{"formula": "TiN", "sg": "Fm-3m, no. 225", "case": "close-packed B-type step (triangular microfacet) on the Ti-terminated (111) surface, single-height unreconstructed steps separated by 11.2 Å terraces on (553), edge termination ranked second in stability by PBEsol at the centre of the chemical potential window, lowest coordination number 2 on Ti, 0.33 N atoms missing per period with respect to bulk and terraces", "xc": "RPBE on rescaled PBEsol geometries", "remark": "the same calculation in r2SCAN+rVV10 missed its lab check; the unreconstructed terrace may be unstable against steps", "step formation energy per period at chemical potentials midway between the elemental limits [meV]": 650, "step energy per unit length at chemical potentials midway between the pure-element limits [meV/Å]": 214.6, "formation energy per step period at the chemical potential of elemental titanium [meV]": 138, "formation energy per step period at the chemical potential of elemental nitrogen [meV]": 1161}
{"formula": "W", "sg": "Im-3m, no. 229", "case": "step along the [01-1] direction, of the type produced by an offcut toward (111), on the (211)-oriented surface, obtained from the unreconstructed stepped (533) surface with single-layer steps and 14.6 Å terraces", "xc": "r2SCAN+rVV10 on rescaled PBEsol geometries", "remark": "this method missed its lab check; not converged with the slab's thickness or the k-mesh; run without spin, though a magnetic state lies lower; depends on the convention for the terraces' area, here their perpendicular projection", "E_step per period along the step [meV]": 438, "step line energy [meV/Å]": 97.8}